CuGe₃Sr (space group #107); PET-OMAD-S (machine-learned potential); lowest optical-branch frequency at the BZ center (negative for an imaginary mode): 88.88 cm⁻¹
Co₄Nb₈Sb₃Sn (space group #8); r²SCAN (remark: doubtful: a missing or small moment may come from starting with too little spin, or none); mean density of states in a window of roughly ±0.4 eV centred on E_F: 0.710 states/eV per atom
Hf₂S₂SeTe (space group #11); PET-OMat-S (machine-learned potential) (remark: doubtful: it relaxed to a cell whose proportions differ from the given one's by over 8%); lowest optical-branch frequency at the BZ center (negative for an imaginary mode): 29.77 cm⁻¹
AgScSrTe₃ (space group #11); optPBE-vdW; calculated lowest direct bandgap: 0.566 eV
MoIrNi (space group P21/m); GGA-PBEsol; Debye temperature derived from elastic moduli: 417.4 K
LaMg2Si2 (space group P-3m1); HSE (remark: doubtful: it includes the strain energy of another functional's geometry); E_f: -0.4 eV per atom
ordered GeSe₀.₅Te₀.₅, two-dimensional (2D) nanosheet, uniaxially strained by +3% along a shortest lattice vector; GLLB-SC; calculated bandgap energy: 1.0 eV
ordered Mg₀.₅Cd₀.₅S (space group #156), under biaxial strain of +2% in the (101̄0) plane; HSE; calculated lowest direct bandgap: 2.834 eV; direction-averaged hole mass m_h (harmonic mean): 0.583 m_0; E_strain: 5.076 meV/atom; average in-plane stress (σ_xx + σ_yy)/2 (tensile > 0): 1.689 GPa
CdPb₃Te₄ (space group #215), same cell size and shape as Pb₃ZnTe₄; r²SCAN; mean nearest-neighbor separation: 2.924 Å; ⟨d⟩ from the Cd site to its 4 NNs: 2.820 Å
TlC4O2F2 (space group P-1), -0.75% uniaxial strain along [010]; HSE (remark: doubtful: it relaxed to a cell whose proportions differ from the given one's by over 8%); calculated lowest direct bandgap: 4.539 eV; E_strain: 0.101 meV/atom; axial stress under uniaxial loading (tensile positive): -0.066 GPa
SrCa4Ag5 (space group P4/mmm), +1% biaxial strain in the (001) plane, other dimensions held; HSE; calculated bandgap energy: 0.0 eV
Cu₂HgSe₄Sn (space group #42); HSE; calculated bandgap energy: 0.3 eV; vs experiment: Cu2HgSe4Sn (tetragonal, I-42m): band gap 0.17 eV
Pd5SnTe2 (space group I4/mmm); r2SCAN+D3(BJ); mean density of states in a window of roughly ±0.2 eV centred on E_F: 0.359 states/eV per atom
Se (space group #136), at 4 gigapascals; r2SCAN+D3(BJ); mean density of states in a window of roughly ±0.2 eV centred on E_F: 0.655 states/eV per atom; Fermi velocity averaged over the Fermi surface: 6.064 10⁵ m/s
Ba₂BiO₆Zr (space group #14); r²SCAN (remark: doubtful); mean density of states in a window of roughly ±0.4 eV centred on E_F: 0.193 states/eV per atom
C₆H₄S₄ (space group #14); r2SCAN+D3(BJ); direction-averaged hole mass m_h (harmonic mean): 2.063 m_0